Calculated properties

monoclinic ZnSc2O4 (space group C2/m, No. 12) by QSGW with the vertex → fundamental gap from vertex-corrected quasiparticle self-consistent GW 6.20 eV, minimum direct band gap from QSGW with vertex corrections 6.20 eV
tetragonal CaSiP2 (space group I-42d, No. 122) by r2SCAN with independent particles and HSE06's gap, where absorption reaches 1 per μm (remark: by direct transitions alone, 0.80 eV above the indirect gap) → photon energy at which the absorption coefficient reaches 1 μm⁻¹ 2.80 eV
pyrochlore Tl2Ru2O7 by r2SCAN → mean atomic volume 12.1 Å^3/atom
tetragonal CaIn2Bi (space group P4mm, No. 99) by r2SCAN+rVV10 → mean atomic volume 28.1 Å^3/atom